DFT results

1. gaseous IBr, name: iodine monobromide: CCSD(T)//ωB97X-D3(BJ) (remark: not checked against measurements; probably a little low, as the bonds to iodine come out too short) vertical EA 1.36 eV, vertical photodetachment energy of the anion 3.15 eV
2. gaseous ZrH2, name: zirconium dihydride: CCSD(T)//ωB97X-D3(BJ) (remark: not checked against measurements; spin-contaminated) vertical EA 0.75 eV
3. gaseous InBr2I, name: dibromoiodoindium: ωB97M-V//ωB97X-D3(BJ) (remark: not checked against measurements; probably a little low, as the bonds to iodine come out too short) vertical EA 1.20 eV, vertical photodetachment energy of the anion 3.30 eV
4. gaseous Mo(EtCp)(CO)(NO), name: carbonyl(ethylcyclopentadienyl)(nitrosyl)molybdenum: B2GP-PLYP-D3(BJ)//ωB97X-D3(BJ) (remark: not checked against measurements; spin-contaminated) vertical EA 0.61 eV, AEA 0.95 eV, vertical photodetachment energy of the anion 2.34 eV
5. gaseous SnCl2I2, name: dichlorodiiodotin: ωB97M-V//ωB97X-D3(BJ) (remark: not checked against measurements; probably a little low, as the bonds to iodine come out too short) vertical EA 1.55 eV, vertical photodetachment energy of the anion 3.42 eV
6. gaseous Ta(NEtMe), name: (ethylmethylamido)tantalum: CCSD(T)//ωB97X-D3(BJ) (remark: not checked against measurements) vertical EA 0.19 eV, AEA 0.28 eV, vertical photodetachment energy of the anion 0.34 eV
7. gaseous Ir(hfac), name: (hexafluoroacetylacetonato)iridium: B2GP-PLYP-D3(BJ)//ωB97X-D3(BJ) (remark: not checked against measurements; spin-contaminated) vertical EA 1.18 eV
8. gaseous FeH(CO), name: carbonylhydridoiron: ωB97M-V//ωB97X-D3(BJ) (remark: not checked against measurements; spin-contaminated) vertical EA 0.69 eV, AEA 0.84 eV, vertical photodetachment energy of the anion 1.04 eV
9. gaseous PtS, name: platinum monosulfide: r2SCAN-D4//ωB97X-D3(BJ) (remark: not checked against measurements; includes a large, rough spin-orbit shift) vertical EA 2.06 eV, AEA 2.08 eV, vertical photodetachment energy of the anion 2.13 eV
10. gaseous Ni(C2H4), name: (ethylene)nickel: ωB97M-V//ωB97X-D3(BJ) (remark: not checked against measurements) vertical EA 0.09 eV
11. gaseous RuI4, name: ruthenium tetraiodide: PBE0-D3(BJ)//ωB97X-D3(BJ) (remark: not checked against measurements; probably a little low, as the bonds to iodine come out too short) vertical EA 3.04 eV
12. gaseous TeHI, name: hydridoiodotellurium: PBE0-D3(BJ)//ωB97X-D3(BJ) (remark: not checked against measurements; probably a little low, as the bonds to iodine come out too short) vertical EA 0.98 eV, vertical photodetachment energy of the anion 2.58 eV